[GGA-PBEsol] BCrF6In (space group P1, No. 1): bulk modulus K = 13 GPa
[GGA-PBEsol] MoPt10Ta5 (space group Immm, No. 71): bulk modulus K = 280 GPa
[PET-OMat-S (machine-learned potential)] IrPt2Sn4 (space group R-3m, No. 166): bulk modulus K = 113 GPa
[GGA-PBEsol] Hf2PdAu3 (space group P4mm): bulk modulus K = 182 GPa
[PET-OMat-S (machine-learned potential)] Mg3BeC4N8 (space group I222): bulk modulus K = 78 GPa
[GGA-PBEsol] Ba3WO6 (tribarium tungstate) (space group C2/m, No. 12): bulk modulus K = 100 GPa
[PET-MAD-S 1.6 (machine-learned potential)] CsSbSn (space group C2/m, No. 12): bulk modulus K = 14 GPa
[MACE-MPA-0 (machine-learned potential)] Hg4SSe6TeZn4 (space group Pm, No. 6): bulk modulus K = 45 GPa
[HISS] FrLuS2 (space group R-3m, No. 166): bulk modulus K = 48 GPa
[GGA-PBEsol] Al5CuNi6 (space group Immm, No. 71): bulk modulus K = 177 GPa
[GGA-PBEsol] C4Ge3Si (space group Amm2, No. 38): bulk modulus K = 180 GPa
[GGA-PBEsol] TiNbMo2 (space group Fm-3m): bulk modulus K = 210 GPa
[PET-MAD-S 1.6 (machine-learned potential)] AlAuScZn (space group F-43m, No. 216): bulk modulus K = 97 GPa
[HSE] AsLa2Te (space group Pmmn, No. 59): bulk modulus K = 63 GPa
[SevenNet-0 (machine-learned potential)] Al4NiPt2 (space group R-3m, No. 166): bulk modulus K = 132 GPa
[GGA-PBEsol] RuPtP (space group F-43m): bulk modulus K = 262 GPa
[HSE] AsLiMg (space group F-43m, No. 216): bulk modulus K = 51 GPa
[GGA-PBEsol] Ge2Hf2Ni (space group C2/m, No. 12): bulk modulus K = 162 GPa
[DFT-LDA] InNiBi (space group F-43m): bulk modulus K = 96 GPa
[GGA-PBEsol] Al3CrLa2 (space group P63/mmc, No. 194): bulk modulus K = 69 GPa
[SevenNet-0 (machine-learned potential)] Co2Pt2Cu (space group Imm2): bulk modulus K = 168 GPa
[PET-OMat-S (machine-learned potential)] As4Ba2Mg2Sr (space group C2/m, No. 12): bulk modulus K = 39 GPa
[GGA-PBEsol] YScCSe (space group R3m): bulk modulus K = 111 GPa
[PET-OMAD-S (machine-learned potential)] La2MgPt2 (space group P4/mbm, No. 127): bulk modulus K = 73 GPa